| Formula | Symmetry | Method | Result |
|---|---|---|---|
| WNb2Sc3C6 | C2/m, monoclinic | r2SCAN | ε″ (interband, 0.5 eV) 15; ε″ (interband, 0.75 eV) 13; ε″ (interband, 1 eV) 11; ε″ (interband, 1.25 eV) 14; ε″ (interband, 1.5 eV) 19; ε″ (interband, 2 eV) 17 |
| InAg3Ba2Ge4 | P-4m2, tetragonal | r2SCAN | ε″ (interband, 3 eV) 13; ε″ (interband, 5 eV) 6.0 |
| AuTiZr2O | P4/mmm, tetragonal | r2SCAN | ε″ (interband, 0.5 eV) 64; ε″ (interband, 0.75 eV) 44; ε″ (interband, 1 eV) 34; ε″ (interband, 1.25 eV) 28; ε″ (interband, 1.5 eV) 25; ε″ (interband, 2 eV) 20 |
| GaCu2IrSc4 | R-3m, rhombohedral | r2SCAN | ε″ (interband, 3 eV) 10; ε″ (interband, 5 eV) 13 |
| Pt9Ta2Sc | P4/mmm, tetragonal | r2SCAN | ε″ (interband, 3 eV) 31; ε″ (interband, 5 eV) 8.8 |
| NbAgTe2 | Cm, monoclinic | r2SCAN+rVV10 | ε″ (interband, 0.5 eV) 14; ε″ (interband, 0.75 eV) 13; ε″ (interband, 1 eV) 10; ε″ (interband, 1.25 eV) 7.0; ε″ (interband, 1.5 eV) 9.4; ε″ (interband, 2 eV) 10 |
| LiFe6Ge5 | R-3m | r2SCAN | ε″ (interband, 3 eV) 14; ε″ (interband, 5 eV) 12 |
| Sn4Zn4La3 | Immm, orthorhombic | r2SCAN | ε″ (interband, 3 eV) 18; ε″ (interband, 5 eV) 7.8 |
| CoNi2Se4 | Imma, orthorhombic | r2SCAN | ε″ (interband, 0.5 eV) 55; ε″ (interband, 0.75 eV) 38; ε″ (interband, 1 eV) 31; ε″ (interband, 1.25 eV) 27; ε″ (interband, 1.5 eV) 23; ε″ (interband, 2 eV) 19 |
| Heusler AlCrFe2 | - | r2SCAN | ε″ (interband, 3 eV) 18; ε″ (interband, 5 eV) 7.2 |
| SnGaKTe3 | Cmcm, orthorhombic | r2SCAN+rVV10 | ε″ (interband, 3 eV) 11; ε″ (interband, 5 eV) 9.0 |
| AlTi3C2 MAX phase | - | r2SCAN | ε″ (interband, 0.5 eV) 46; ε″ (interband, 0.75 eV) 30; ε″ (interband, 1 eV) 19; ε″ (interband, 1.25 eV) 21; ε″ (interband, 1.5 eV) 19; ε″ (interband, 2 eV) 17 |